Within r2SCAN+rVV10, Si_Se point defect in suspended monolayer InSe (remark: such values missed their lab check) is found to have an acceptor level (0/1-) above Ev of 1.55 eV, an acceptor level (0/1-) below Ec of 0.52 eV, a position of the 0/-1 defect transition level relative to E_vac of -4.72 eV, a double acceptor level (1-/2-) above Ev of 2.48 eV, a double acceptor level (1-/2-) below Ec of -0.41 eV and a position of the -1/-2 defect transition level relative to E_vac of -3.79 eV.
the isolated neutral He–Re diatomic system (lowest electronic state found, head-on collision, by centre-of-mass energy) was studied in scalar-relativistic Hartree-Fock (remark: not checked against measurements), where its internuclear separation at closest approach for E = 300 eV equals 0.4749 angstrom, its internuclear separation at closest approach for E = 1000 eV equals 0.2991 angstrom and its internuclear separation at closest approach for E = 3000 eV equals 0.1836 angstrom.
Within transition-state theory on ωB97M-V//r2SCAN+rVV10, the ligand transfer F* + AlCl(CH3)2 → CH3* + AlFCl(CH3), which hands CH3 to the added Hf atom (originally bonded to 6 F) on (100) surface of HfF4 with one extra HfF4 unit (1.52 nm² cell) (remark: r2SCAN+rVV10 missed its lab check on barriers; a higher saddle may lie on the way; the barrier may be largely the molecule's release from another site; the products lie above the transition state) is found to have a log10 of the first-order rate constant in s⁻¹ for reaction of the adsorbed reactant at 150 °C of -2.2, a log10 of the first-order rate constant in s⁻¹ for reaction of the adsorbed reactant at 250 °C of 0.4 and a log10 of the first-order rate constant in s⁻¹ for reaction of the adsorbed reactant at 350 °C of 2.2.
The band of the rock of CH3 bonded to Si (mixed with the antisymmetric Si-C stretch of CH3 bonded to Si; the 3rd highest in wavenumber of 3 such; 2 modes per cell) at the reacting site after the step O-H* + SiMe3(NMe2) → O-SiMe3* + HNMe2 on α-Al2O3(0001) (hydroxylated, bridging OH: 15.3 nm⁻²) (1.4 nm² cell) was studied in r2SCAN+rVV10 (remark: such values missed their lab check in r2SCAN+rVV10; the product may have lower forms), where its harmonic freq. (intensity-weighted avg.) equals 660 cm⁻¹ and its ω_harm (D in place of H) equals 511 cm⁻¹.
The mean line of the regular O atoms 3 to 5.5 Å from the metal in the amorphous HfO2 in a stack of TaN(001)/amorphous HfO2/TaN(001) was studied in r2SCAN ΔSCF (remark: one small model of the interface; the oxide's binding energies are probably too high), where its O 1s BE (vs. EF, calibrated to one measured line) equals 531.44 eV.
the reaction RhF4* → RhF3* + F* on Si-terminated MnP-type RhSi(011) (axes b < a < c) was studied in harmonic transition-state theory on rev-vdW-DF2 (remark: this method missed its lab check on barriers; the saddle is mainly another motion than the bond's breaking; further bonds break past the saddle), where its log10 k_fwd (s⁻¹) at 200 °C equals 11.9, its log10 k_fwd (s⁻¹) at 300 °C equals 12.0, its log10 k_fwd (s⁻¹) at 400 °C equals 12.1 and its 300 °C reverse rate constant per site at unit coverages, log10(k/s⁻¹) equals 1.5.
Within HISS + transition-state theory with a kT/h prefactor, an O vacancy near the interface of amorphous HfO2 on amorphous InGa3Zn2O8 (2.6 Å into the amorphous InGa3Zn2O8 from interface 2, total charge +1, reaction: H in the O vacancy → the vacancy + H on a nearby anion) (remark: one path at one site in one model; the products have a lower arrangement; not checked against measurements) is found to have a log10 of the backward rate constant in s⁻¹, including ZPE correction, at 125 °C of 9.3 and a log10 of the backward rate constant in s⁻¹, including ZPE correction, at 400 °C of 11.0.
CHC(C)O* on Mo(321) was studied in RPBE//rev-vdW-DF2 (remark: the same calculation in rev-vdW-DF2 missed its lab check), where its energy of formation from CH4(g), H2O(g) and H2(g) equals 3.47 eV.
An O atom (bonded to 1 In and 2 Ga; 1.79 Å from the defect) at interstitial H (charge +1; as a hydroxyl; nearest metals Ga at 2.4 Å, In at 2.7 Å, In at 2.8 Å, Ga at 3.1 Å and Ga at 3.3 Å) in amorphous indium-gallium oxide (1:1 In:Ga) was studied in r²SCAN (remark: not checked against measurements; a learned potential made the glass; without the cell's charged background, about 0.2 eV higher per unit of positive charge; with the core hole its sign may differ), where its initial-state O 1s core-level binding energy shift relative to the O average in the defect-free film equals 0.00 eV and its initial-state O 1s core-level shift (CLS) from the same atom's binding energy in the pristine structure equals 0.36 eV.
Within r²SCAN, Ru at the Σ5 (210)[001] symmetric tilt grain boundary in fcc Rh (one solute atom per 0.81 nm²) (remark: this method missed its lab check) is found to have an energy change on moving the solute from a substitutional site in bulk Rh to the most stable segregation site of -0.07 eV.
Within r2SCAN ΔSCF on r2SCAN+rVV10 geometries, a Cl atom (in Cl3Si; bonded to Si, and to Al of the surface) of reacted SiCl4 (split into Cl3Si (on Al and N) and Cl (on Al)) on AlN(10-10) (clean surface) (coverage 1.08 per nm²) (remark: not checked against measurements; other products may be lower) is found to have a Cl 2p3/2 XPS chemical shift referenced to the Cl atom bonded to Si in the free SiCl4 molecule of -1.22 eV, an initial-state component of the Cl 2p3/2 binding energy shift with respect to Cl bound to Si in gaseous SiCl4 of 0.30 eV and a final-state contribution to the Cl 2p3/2 core-level shift relative to Cl bonded to Si in gas-phase SiCl4 of -1.52 eV.
Within RPBE//rev-vdW-DF2, CCHCC* dissociation into CCHC* and C* on Ir(211) (remark: not checked against measurements) is found to have a reaction energy with each species adsorbed separately of -0.40 eV.